CsAsS6 [Pmn21], face: (2 1 0) / r2SCAN+rVV10 / flatness of the Wulff polyhedron: 1.03 / area fraction of {210} facets in the Wulff shape: 0.0 %